(Zn, Si)-codoped w-GaN with Zn on 16.7% and Si on 16.7% of cation sites ((0001) film at -2% biaxial strain, one quasi-random Ga32Zn8Si8N48 cell) was studied in r2SCAN+rVV10, where its Q_Bader(Si), mean equals 3.15 e.